First-principles data

| Crystal | Case | Theory | Remark | Anharmonic wavenumber (Morse estimate) [cm-1] |
|---|---|---|---|---|
| α-cristobalite SiO2(101) with 4.9 single silanols per nm² | band of the O-H stretch of weakly hydrogen-bonded OH bonded to Si (the lower in wavenumber of 2 such; one mode per cell) at the reacting site before the step O-H* + SiH2I2 → O-SiH2I* + HI, 1.6 nm² cell | r2SCAN+rVV10 | such values missed their lab check in r2SCAN+rVV10; rough for a hydrogen-bonded group | 3500 |
| hydroxylated α-Al2O3(0001), with 15.3 bridging OH per nm² | band of the O-H stretch of hydrogen-bonded OH bonded to two Al (the higher in wavenumber of 2 such; one mode per cell) at the reacting site after the step O-SiMe3* + AlMe3 → O-AlMe2* + SiMe4 (earlier: SiMe3(NMe2) binds at O-H and loses NMe2 as HNMe2), 1.4 nm² cell | r2SCAN+rVV10 | such values missed their lab check in r2SCAN+rVV10; the product may have lower forms; rough for a hydrogen-bonded group | 3641 |
| hydroxylated monoclinic HfO2(001), with 7.6 bridging OH per nm² | band of the O-H stretch of hydrogen-bonded OH bonded to two Hf (the 2nd highest in wavenumber of 3 such; one mode per cell) at the reacting site before the step O-H* + (O)2HfCl2* → (O)3HfCl* + HCl (earlier: HfCl4 binds at O-H and loses Cl as HCl, then the grafted group loses Cl as HCl to another O-H; one surface proton had also moved), 1.1 nm² cell | r2SCAN+rVV10 | such values missed their lab check in r2SCAN+rVV10; rough for a hydrogen-bonded group | 3065 |
| hydroxylated m-ZrO₂(001) surface at a bridging OH coverage of 7.5 nm⁻² | band of the O-H stretch of hydrogen-bonded OH bonded to two Zr (one mode per cell) at the reacting site after the step O-H* + HfCl4 → O-HfCl3* + HCl, simulation cell of 1.1 nm² | r2SCAN+rVV10 | such values missed their lab check in r2SCAN+rVV10; the product may have lower forms; rough for a hydrogen-bonded group | 2997 |
| amorphous InGaZnO4 with 6.9 OH per nm² | band of the O-H stretch of weakly hydrogen-bonded OH bonded to Ga (one mode per cell) at the reacting site before the step O-H* + O-AlMe2* → (O)2AlMe* + CH4 (earlier: AlMe3 monomer binds at O-H and loses Me as CH4), 1.2 nm² cell | r2SCAN+rVV10 | such values missed their lab check in r2SCAN+rVV10; one small patch, and a learned potential made the glass; noisy force constants; rough for a hydrogen-bonded group | 3573 |
| β-Si₃N₄(101̄0) with surface densities of 4.5 nm⁻² for NH₂ and 4.5 nm⁻² for NH | band of the antisymmetric N-H stretch of weakly hydrogen-bonded NH2 bonded to Si (one mode per cell) at the reacting site after the step N-H* + HfCl4 → N-HfCl3* + HCl, simulation cell of 1.3 nm² | r2SCAN+rVV10 | such values missed their lab check in r2SCAN+rVV10; the product may have lower forms; rough for a hydrogen-bonded group | 3346 |